Simulation summary

Compound, Symmetry, System, Method, Remark, Result
orthorhombic PbSnF₄, C222₁, under biaxial strain of +2% in the (010) plane, r2SCAN, -, longest distance from Sn to its first shell of neighbours 2.301 Å; strain normal to the (010) plane -0.317 %
TiSSe, -, "sheet, on the lattice of SnSSe", r2SCAN, -, theoretical smallest direct gap 0.603 eV
monoclinic ordered Sn₀.₅Si₀.₅O₂, P2₁, -, SevenNet-0 (machine-learned potential), -, bulk modulus 20 GPa
BaFe2HfO6, P4/mmm, -, PBE, -, density of states within about 0.2 eV of the Fermi level 0.588 states/eV per atom; spin polarisation near the Fermi level -64.71 %; largest spin moment on one atom 2.239 μB
trigonal AgSn, P3m1, -, r2SCAN, -, density 8.449 g/cm³; mean distance to the nearest neighbour 2.966 Å; lattice constant a 3.149 Å; lattice constant c 10.37 Å; mean distance from the Ag site to its 12 nearest neighbours 3.058 Å
cubic ordered NaBr₀.₇₅Cl₀.₂₅, Pm3̄m, under 1 GPa pressure, BLYP, -, mean electron mass 0.35 m_e
cubic perovskite KMgF₃, Pm3̄m, -, r2SCAN, -, mean electron mass 0.52 m_e
orthorhombic Sr₃Mg₂Gd₂Sb₆, Pbam, -, PBE+U, -, largest spin moment on one atom 6.920 μB
monoclinic FeB₃C, P2₁/c, -, PBE, -, largest spin moment on one atom 0.000 μB
RhAuPb4, I422, -0.8% uniaxial strain along [110], r2SCAN, -, theoretical band gap 0.00 eV
monoclinic HfGe₂SiO₈, C2, -, PBE, -, energy of formation -2.31 eV/atom
SrZnPF, P4/nmm, -, PBE, doubtful, mean electronic relative permittivity 7.237; long-wavelength refractive index (mean over directions) 2.690